DFT results

## CaAuIn (P63/mmc, hexagonal)
r2SCAN meta-GGA results
absorption of a small sphere in water (400 to 700 nm): 29 μm²/μm³
absorption of a small sphere in water (700 to 1350 nm): 5.7 μm²/μm³

## Mg3Cu4P4 (Immm)
r2SCAN meta-GGA results
absorption of a small sphere in water (400 to 700 nm): 6.4 μm²/μm³
absorption of a small sphere in water (700 to 1350 nm): 5.3 μm²/μm³

## YbCdSn (P-62m, hexagonal)
r2SCAN meta-GGA results
absorption of a small sphere in water (400 to 700 nm): 11 μm²/μm³
absorption of a small sphere in water (700 to 1350 nm): 3.0 μm²/μm³

## Cr2As (P4/nmm, tetragonal)
r2SCAN meta-GGA results
absorption of a small sphere in water (400 to 700 nm): 14 μm²/μm³
absorption of a small sphere in water (700 to 1350 nm): 6.5 μm²/μm³

## SrAg2Au3 (Cmcm, orthorhombic)
r2SCAN meta-GGA results
absorption of a small sphere in water (400 to 700 nm): 28 μm²/μm³
absorption of a small sphere in water (700 to 1350 nm): 4.4 μm²/μm³

## SrPd2AsP (I4mm, tetragonal)
r2SCAN meta-GGA results
absorption of a small sphere in water (400 to 700 nm): 20 μm²/μm³
absorption of a small sphere in water (700 to 1350 nm): 10 μm²/μm³

## LaYAu2Ge2 (P3m1, trigonal)
r2SCAN meta-GGA results
absorption of a small sphere in water (400 to 700 nm): 15 μm²/μm³
absorption of a small sphere in water (700 to 1350 nm): 2.0 μm²/μm³

## Ru2NbSn (I4/mmm, tetragonal)
r2SCAN meta-GGA results
absorption of a small sphere in water (400 to 700 nm): 5.6 μm²/μm³
absorption of a small sphere in water (700 to 1350 nm): 3.2 μm²/μm³